Simulation summary

According to r2SCAN, Pt3Sb (space group I4/mmm) (r2SCAN structure) has a vF (Fermi-surface average) of 4.74 ×10⁵ m/s.

According to one-shot HSE06 on r²SCAN+rVV10 orbitals and geometries, a free-standing (001) slab of monoclinic (P21/c) Hf0.5Zr0.5O2 with 6 cation layers (1 NH3 adsorbed on each side of the slab per 27 Å² cell, alternating Hf and Zr cation planes) (remark: this method missed its lab check; sensitive to the arrangement of H; the k-mesh can miss a band edge) has a depth of the bulk valence band maximum below the higher of the two surface vacuum levels of 7.32 eV and an IE from the bulk valence band edge (lower-E_vac face) of 7.16 eV.

According to HISS, a vacant O site near the interface of amorphous Al2O3 on bixbyite-phase In2O3(001) (2.4 Å into the bixbyite In2O3 from interface 1, at a site bonded to 4 In) (remark: one site in one model; the same calculation in HSE06 missed its lab check) has a +2/0 transition level above the VBM of bixbyite In2O3 of 3.45 eV.

At the one-shot HSE06 on r²SCAN+rVV10 orbitals and geometries level, a free-standing (110) film of 7 cation layers cut from tetragonal (P42/nmc) HfO2 (indexed on a 3.6 × 3.6 × 5.2 Å cell, bare, held to its symmetry) (remark: not checked against measurements; keeps its phase only while its symmetry is held; the k-mesh can miss a band edge) shows an average bulk-based EA of the two surfaces of 2.69 eV.

According to r2SCAN, a boron-for-oxygen substitution (B_O) in LiNbO3-type lithium metatantalate (remark: this charge state isn't settled) has a Bader charge of the B atom in charge state -3 of -1.60 e.

At the r²SCAN+rVV10//rev-vdW-DF2 level, the reaction Rh(acac)(cod)* → Rh(cyclo[CH2CH2CHCHCH2CHCHCH])(acac)* + H* on Rh(111) precovered with 10.2 H per nm² (1.57 nm² cell, acac: acetylacetonate, cod: 1,5-cyclooctadiene) (remark: the same calculation in rev-vdW-DF2 missed its lab check on clean surfaces' barriers; any barrier to entering the layer is left out; the slab's lower magnetic state isn't used) shows a transition-state energy referenced to the vapour-phase reactant of -2.14 eV.

At the DD-RSH-CAM level, the chromium interstitial (Cr_i) in gallium monoarsenide (remark: a lower state may be missing; a charge may not be stable; a further charge may be stable; this method missed its lab check) shows a max. stable charge state q of 2 e.

According to r²SCAN ΔSCF on r²SCAN+rVV10 geometries, an N atom (in C6H18HfN3; bonded to 2 C and Hf; one of 2 alike) of the adsorbed product of the step O-Hf(NEtMe)3* + NH3 → O-Hf(NH2)(NEtMe)2* + HNEtMe (earlier: Hf(NEtMe)4 binds at O-H and loses NEtMe as HNEtMe) on silanol-terminated SiO2 (α-cristobalite, (101) face) with 4.9 single ≡Si–OH sites per nm² (surface coverage 0.61 nm⁻²) (remark: its lab check passed, but had no case like this; the product may have lower forms) has a N 1s core-electron binding energy (CEBE) from the adsorbate-free substrate's vacuum level on a scale anchored to one measured line of 402.84 eV.

According to rev-vdW-DF2, the reaction Ru(EtCp)2* + H* → Ru(EtCp)* + EtCpH* on Ru(10-15) (EtCpH: 1-ethylcyclopentadiene) (remark: this method missed its lab check; the saddle is only one stage's, and another may be higher; DFT didn't follow the whole path) has an Ea relative to separately adsorbed reactants of 1.12 eV.

At the a mean-field microkinetic model on optB88-vdW//rev-vdW-DF2 (worse than guessing on published processes) level, CoCl2/SiH3CH3 thermal ALD of CoSi (CoCl2 dosed first) on Co/Si-terminated CoSi(100) (doses: 10 Pa for 2 s then 100 Pa for 10 s, with 5 s purges) (remark: this model missed its lab check; growth from the precursor alone may be false; some by-products' volatility is assumed; saturation is unsure, as dense layers rebuild the surface; self-limited growth, off the film's composition, with solid C favoured) shows a net number of Co atoms deposited per unit area per cycle at 100 °C of 0.19 atoms/nm², a net number of Si atoms deposited per unit area per cycle at 100 °C of 0.38 atoms/nm², a net number of Co atoms deposited per unit area per cycle at 200 °C of 6.0 atoms/nm² and a net number of Si atoms deposited per unit area per cycle at 200 °C of 12 atoms/nm².

According to HSE06 on r²SCAN geometries, an O atom (bonded to 2 In, 1 Ga and 1 Zn at 1.85 to 2.30 Å) in amorphous In-Ga-Zn oxide (In:Ga:Zn = 3:1:1) (defect-free, quenched sample 4) (remark: such values missed their lab check; a learned potential made the glass) has a ¹⁷O C_Q of -3.24 MHz.

At the r2SCAN level, an O atom (bonded to 2 In and 1 Ga; 2.65 Å from the defect) at interstitial H (charge +1; as a hydroxyl; nearest metals In at 2.5 Å, In at 2.6 Å, Zn at 2.8 Å, In at 3.1 Å and Ga at 3.3 Å) in amorphous In-Ga-Zn oxide (In:Ga:Zn = 10:1:1) (remark: not checked against measurements; a learned potential made the glass; without the cell's charged background, about 0.2 eV higher per unit of positive charge; with the core hole its sign may differ) shows an initial-state O 1s core-level binding energy shift relative to the O average in the defect-free film of 0.30 eV and an initial-state O 1s core-level shift (CLS) from the same atom's binding energy in the pristine structure of 0.06 eV.

At the HSE06 (relaxed in HSE06) level, a substitutional nitrogen impurity (N_O) in amorphous InGaZnO4 (where the removed O had bonds to Ga (1.90 Å), Zn (2.13 Å) and In (2.18 and 2.25 Å)) (remark: a learned potential made the glass; not checked against measurements, and a related check on crystals missed; one site in one model) shows an effective U parameter (correlation energy) of -0.07 eV.

According to r2SCAN, Ag on Cu's site in CuAl2 (space group I4/mcm) (remark: not checked against measurements) has an E_sol(Ag), μ_Ag = E_bulk(Ag), μ_Cu = E_bulk(Cu) of 1.00 eV.

According to r²SCAN+rVV10, the reaction Ga(CH3)3(g) + H* → Ga(CH3)2* + CH4(g) (exchange with a surface group; the molecule's C atom bonds to the surface group's H atom, and the rest of the molecule stays on the surface) at a surface N adatom on H-covered GaN(0001)-(2×2) surface with N adatoms (A = 1.05 nm² per surface cell) has a d(C–H) at the TS (bond formed) of 1.44 Å, a TS bond length of the Ga–C bond that is cleaved of 2.22 Å, a TS bond length of the N–H bond that is cleaved of 1.35 Å and a lower bound on the imaginary mode frequency at the first-order saddle point of 1405 cm⁻¹.

According to HSE06, an O vacancy (charge +1; the missing O was bonded to 2 In, 1 Ga and 1 Zn; nearest metals Ga at 1.8 Å, In at 2.0 Å, Zn at 2.4 Å, In at 2.7 Å and In at 3.6 Å) in amorphous indium gallium zinc oxide with an atomic ratio of In:Ga:Zn = 5:1:6 (remark: not checked against measurements; a learned potential made the glass) has a ΔE vs. the mean of the q+1 and q−1 charge states (state q never stable if ΔE > 0) of 0.86 eV.

According to ωB97M-V/C-PCM//B3LYP-D4, the cleavage of the Si–F bond in the Si(SiH3)3–F cluster model of halogen-etched silicon by OH⁻ in aqueous solution (no further explicit waters, etchant at 1 mol/L, associative path) (remark: this method missed its lab check; with so few waters the separated reactants lie too high, so the etchant seems too reactive) has a Gibbs energy of activation at 25 °C taken as the largest increase from the reactants or any preceding minimum of 31.7 kJ mol⁻¹ and a log10 of the pseudo-first-order Eyring rate constant per bond in s⁻¹ at 25 °C and 1 mol/L etchant of 7.2.

According to RPBE//r²SCAN+rVV10, the reaction HF(g) → F(surface) + 1/2 H2(g) on slab of Mo(110) with preadsorbed O (0.50 ML, 2×1 pattern, threefold hollow positions) and 21.5 F atoms subsequently adsorbed per nm² (surface area of 1.12 nm² per cell) (remark: r2SCAN+rVV10 missed its lab check; a rebuilt layer, which a real surface needn't reach) has a mean energy change of the reaction on going from zero to this coverage of -0.31 eV.

According to ωB97M-V//ωB97X-D3(BJ), the CH2Br + H channel of gas-phase CH3Br dissociation (remark: not checked against measurements) has a BDE at 0 K of 4.26 eV.

At the HSE06 (partly with r²SCAN force constants) + T-matrix and Boltzmann transport level, a cobalt-for-aluminum substitution (Co_Al) in aluminium nitride (1 × 10^20 defects per cm^3, each with charge -1 and 3 unpaired electrons, no scattering by free carriers, mean over crystal directions) (remark: the same calculation in r2SCAN missed its lab check on dopants that give free carriers; the defect's scattering is probably a little low; leaves out scattering by the defect's spin or reorientation) shows a lattice thermal conductivity at room temperature with defect scattering from force-constant changes only of 240 W/m-K.

At the r²SCAN+rVV10 level, an inhibitor layer of diethyl disulfide (bound by Et2S2 → 2 C2H5S*) on clean (110) facet of W (A = 1.48 nm² per cell) (remark: this method missed its lab check on layers' densities and losses) shows a reaction energy per added molecule from 0 to 0.7 per nm² of -5.58 eV, a reaction energy per added molecule from 0.7 to 1.3 per nm² of -5.49 eV, a reaction energy per added molecule from 1.3 to 2 per nm² of -5.22 eV, a reaction energy per added molecule from 2 to 2.7 per nm² of -4.24 eV and a reaction energy per added molecule from 2.7 to 3.4 per nm² of -2.74 eV.

At the RPBE//rev-vdW-DF2 level, CN* decomposition to C* and N* over carbon-covered Ir(111) (3.9 C adatoms per nm²) (in-plane cell area 1.03 nm²) (remark: the barrier may be too high, as the path starts above the reactants' lowest state; the layer rearranges into a higher form than its reference, and a lower one may exist; the search may have missed a lower arrangement of the layer) shows an ETS − EIS, with the adsorbed reactant as initial state of 2.50 eV, a reverse activation energy relative to the separately adsorbed products of 1.68 eV and a change in transition-state energy from the clean surface, with both energies relative to the gas of 1.00 eV.

According to HSE06 on r²SCAN geometries, an O atom (bonded to 1 In, 1 Ga and 1 Zn; to 1 In, 1 Ga and 2 Zn without the defect; 1.99 Å from the defect) at interstitial H (charge -1; as a hydroxyl; nearest metals Zn at 2.5 Å, In at 2.5 Å, Zn at 2.6 Å, Zn at 2.6 Å and In at 2.7 Å) in amorphous indium gallium zinc oxide with an atomic ratio of In:Ga:Zn = 1:1:4 (remark: such values missed their lab check; a learned potential made the glass; it may ionize in a larger cell; metals trap two of the electrons, and in HSE06 such forms are almost never as stable as charge +1; includes a lasting rearrangement of the glass) has a ¹⁷O C_Q of 4.38 MHz.

According to HSE06+rVV10 on r²SCAN+rVV10 geometries, single Ag atom on freestanding pristine graphene (remark: the same calculation in r2SCAN+rVV10 missed its lab check) has a binding strength at the deepest site, measured from the isolated atom (positive if bound) of 0.18 eV and an energy of the transition state for crossing the sheet, with the free atom as zero of 11.89 eV.

At the rev-vdW-DF2//r²SCAN+rVV10 level, TiCl4 adsorbate on a clean TiO2(101) substrate (anatase phase) (undissociated, 0.86 molecules/nm²) (remark: not checked against measurements) shows an E_ads (negative for stable adsorption) of -1.30 eV.

At the transition-state theory on rev-vdW-DF2//r²SCAN+rVV10 level, tricarbonyl(1,3-cyclohexadiene)ruthenium adsorbed on a-Si3N4 surface bearing 4.3 NH2 groups and 4.3 NH groups per nm² (1.16 nm² supercell, gas pressure 10 Pa) (remark: not checked against measurements; one patch of a glass that a learned potential made; the slab has a lower form) shows a base-10 logarithm of the equilibrium fractional coverage of the intact adsorbate at 250 °C, without reactions of -8.0.

According to CCSD(T)//ωB97X-D3(BJ), the gas-phase dissociative ionization e⁻ + WO2(NH2) → WO(NH2)⁺ + O + 2 e⁻ (remark: not checked against measurements; a ground state's spin is unsure) has a minimum energy thermochemically required for the reaction at 0 K of 15.17 eV.

At the LC-ωPBE-D3(BJ)/SMD//B3LYP-D4 level, the aqueous cleavage of the Si-O bond of Si(OSi(OH)3)2F-OSi(OH)3 (a cluster model of SiO2) by HF2⁻ (with 3 extra explicit water molecules and 1 M etchant, via an associative route) (remark: this method missed its lab check) shows a Gibbs energy of activation at 25 °C taken as the largest increase from the reactants or any preceding minimum of 52.1 kJ mol⁻¹ and a log10 of the pseudo-first-order Eyring rate constant per bond in s⁻¹ at 25 °C and 1 mol/L etchant of 3.7.

According to PBEsol (partly with r²SCAN force constants) + T-matrix and Boltzmann transport, Cl on N's site in BN (space group F-43m) (charge +1, 1 unpaired electron, no free-carrier scattering, 1e20 defects/cm³) (remark: the same calculation in r2SCAN missed its lab check on dopants that give free carriers; the defect's scattering is probably a little low; leaves out scattering by the defect's spin or reorientation; rough, as a distortion around the defect is nearly unstable; rough, as it relaxed to another structure than r2SCAN's; that move may be an artifact of one k-point) has a 200 K lattice thermal conductivity of 446 W/m-K, a 400 K lattice thermal conductivity of 286 W/m-K and a 600 K lattice thermal conductivity of 244 W/m-K.

At the ωB97M-V/C-PCM//B3LYP-D4 level, the aqueous cleavage of the Si-C bond of SiF-CH2 at a corner of the cage Si4(CH2)6, whose other corners bear H (a cluster model of SiC) by OH⁻ (3 further explicit waters, etchant at 1 mol/L, associative path) (remark: this method missed its lab check) shows a free energy of the pre-reaction complex with respect to the isolated reactants at 25 °C of 46.8 kJ mol⁻¹, a first transition-state free energy referenced to the reactants at infinite separation (silicon–oxygen bond formation, 25 °C) of 78.6 kJ mol⁻¹, a G_rel of the intermediate (adduct, 25 °C, separated reactants as reference) of 49.6 kJ mol⁻¹, a Gibbs energy at 25 °C of the second transition state, where the Si–C bond is cleaved and hydrogen is transferred, referenced to infinitely separated reactants of 110.3 kJ mol⁻¹ and a Gibbs free energy of the product complex relative to the separated reactants at 25 °C of -76.9 kJ mol⁻¹.

According to ωB97X-D3(BJ), gaseous GeCl2(NEt2)⁺ (singlet, cation of: dichloro(diethylamido)germanium) (remark: the ion is at best metastable) has a net atomic charge of germanium in the Hirshfeld scheme of 0.64 e, a Hirshfeld charge on each Cl atom of 0.04 e and a NEt2 ligand charge (Hirshfeld) of 0.27 e.

At the PBE0-D3(BJ)//ωB97X-D3(BJ) level, the gas-phase dissociative ionization e⁻ + HfCl2(OEt) → HfCl2 + OEt⁺ (rearranged) + 2 e⁻ (remark: not checked against measurements) shows a minimum energy thermochemically required for the reaction at 0 K of 11.58 eV.